Calculated properties

gas-phase ion-pair formation e⁻ + SiMe(OH)3 → SiMe(OH)2⁺ + OH⁻ + e⁻; B2GP-PLYP-D3(BJ)//ωB97X-D3(BJ) (remark: not checked against measurements); thermochemical threshold energy at 0 K 10.30 eV
ion-pair process e⁻ + CuCl(N2) → [CuCl]⁻ + [N2]⁺ + e⁻ (gas phase); ωB97M-V//ωB97X-D3(BJ) (remark: not checked against measurements); thermochemical threshold energy at 0 K 15.62 eV
dissociative ionization of gas-phase VCl2 by electron impact to give VCl⁺ + Cl + 2e⁻; B2GP-PLYP-D3(BJ)//ωB97X-D3(BJ) (remark: not checked against measurements); thermochemical threshold energy at 0 K 12.16 eV
gas-phase reaction e + CH2BrI → CH2I + Br⁺ + 2e; CCSD(T)//ωB97X-D3(BJ); thermochemical threshold energy at 0 K 14.37 eV
the gas-phase dissociative electron attachment e⁻ + InMe2(acac) → InMe(acac)⁻ + CH3, acac: acetylacetonato; r²SCAN-D4//ωB97X-D3(BJ) (remark: not checked against measurements); thermochemical threshold energy at 0 K 1.09 eV
F⁻ production by DEA to gas-phase CoHF with CoH as the neutral fragment; r²SCAN-D4//ωB97X-D3(BJ) (remark: not checked against measurements); thermochemical threshold energy at 0 K 1.65 eV
gas-phase dissociative electron attachment e⁻ + Nb(NtBu)F3 → NbF3 + NtBu⁻; r²SCAN-D4//ωB97X-D3(BJ) (remark: not checked against measurements; a ground state's spin is unsure); thermochemical threshold energy at 0 K 5.33 eV
gas-phase dissociative ionization e⁻ + Si(tBu)Cl2 → Si(tBu)Cl⁺ + Cl + 2 e⁻; ωB97M-V//ωB97X-D3(BJ) (remark: not checked against measurements); thermochemical threshold energy at 0 K 11.35 eV
gas-phase dissociative electron attachment e⁻ + Ti(NH2)2(NMe2) → Ti(NH2)(NMe2)⁻ + NH2; ωB97M-V//ωB97X-D3(BJ) (remark: not checked against measurements); thermochemical threshold energy at 0 K 3.71 eV
gas-phase reaction e + AsHF2 → AsHF + F⁺ + 2e; PBE0-D3(BJ)//ωB97X-D3(BJ) (remark: not checked against measurements); thermochemical threshold energy at 0 K 21.92 eV
gas-phase dissociative electron attachment e⁻ + GaH2(OMe) → GaH2⁻ + OCH3; PBE0-D3(BJ)//ωB97X-D3(BJ) (remark: not checked against measurements); thermochemical threshold energy at 0 K 2.68 eV
gas-phase dissociative ionization e⁻ + Sn(OH)(dmap) → Sn(OH) + dmap⁺ (rearranged) + 2 e⁻, dmap: 1-dimethylamino-2-propoxo; ωB97M-V//ωB97X-D3(BJ) (remark: not checked against measurements); thermochemical threshold energy at 0 K 8.95 eV